TiMo$_{3}$S$_{2}$Se$_{6}$ (space group Cm, no. 8), Cl$_{S}$ center (next to 1 Mo and 2 Ti), 1 out of 4 by r2SCAN+D3(BJ)-ATM → DOS within ~0.4 eV of E$_{F}$ 0.251 states/eV per atom
Hf$_{9}$In$_{2}$Al (space group P4/mmm, no. 123), neutral H$_{i}$ center, simulation box of 24 atoms by HSEsol → DOS within ~0.4 eV of E$_{F}$ 0.588 states/eV per atom
Hf$_{3}$Ti$_{2}$Se$_{8}$Te$_{2}$, Cl$_{Se}$ center (site 1 of 8) in a sheet, 1 out of 16 by DFT-LDA (remark: doubtful: it includes the strain energy of another functional's geometry) → ΔE$_{sub}$ -1.09 eV
Ga2Al5P7 (space group R3m), Se substituting for P (site 5 of 7), 1 in 21 by r2SCAN meta-GGA (remark: doubtful) → ΔE$_{sub}$ 0.85 eV